According to DFT-HSE06, Al on La's site next to Y on La's site in hexagonal La2O3 (space group P-3m1) (charge +1, spin 1/2, about C1 symmetry, nucleus: Y with 7 O at 2.25 to 2.61 Å, part of the defect, 2.47 Å from the atom with the most spin) (remark: a lower, rearranged state exists; the isotropic part lacks core polarization) has a ⁸⁹Y principal hyperfine coupling constant (smallest in magnitude) of 6.66 MHz, a ⁸⁹Y HFC principal value (middle in magnitude) of 6.88 MHz and a ⁸⁹Y hyperfine A-tensor eigenvalue of largest magnitude of 7.30 MHz.
At the DFT-HSE06 level, an Y_C center in diamond (carbon) (charge 0, spin 1/2, about Cs symmetry, nucleus: Y with 12 C at 1.94 to 2.65 Å, part of the defect, 1.94 Å from the atom with the most spin) (remark: hardly checked against measurements for such a metal; the orbital term is left out, and may be large; the isotropic part lacks core polarization) shows a ⁸⁹Y principal hyperfine coupling constant (smallest in magnitude) of 29.5 MHz, a ⁸⁹Y HFC principal value (middle in magnitude) of -34.7 MHz and a ⁸⁹Y hyperfine A-tensor eigenvalue of largest magnitude of 36.4 MHz.